- Th3P4-type La3S4: revPBE+D3 a 8.602 Å [observed: a = 8.748 Å (Th3P4 type)]
- filled skutterudite CeRu4P12: optB88-vdW ΔEf -0.68 eV/atom